Simulation summary

| crystal | symmetry | case | theory | volume per atom [Å³ per atom] |
|---|---|---|---|---|
| Nb7Ta2 | No. 12 | +2% biaxial strain in the (100) plane | PET-MAD-S 1.6 (machine-learned potential) | 18.4 |